A pair made of a substitutional sulfur impurity at the oxygen site and a substitutional sulfur impurity at the oxygen site in beta-Ga2O3 (lowest formation energy configuration for each q) was studied in HSE06 (remark: the pair may not be bound; not checked against measurements), where its formation energy relative to the unstrained crystal at -1.5% hydrostatic volume strain, defect charge 0 equals 379 meV, its formation energy relative to the unstrained crystal at +1.5% hydrostatic volume strain, defect charge 0 equals -368 meV, its strain-induced shift in formation energy under -2% in-plane biaxial strain on (001), charge state q = 0 equals 448 meV, its strain-induced shift in formation energy under +2% in-plane biaxial strain on (001), charge state q = 0 equals -421 meV, its change in defect formation energy at -1% strain under uniaxial stress along [100], charge state 0 equals 0 meV and its change in defect formation energy at +1% strain under uniaxial stress along [100], charge state 0 equals 0 meV.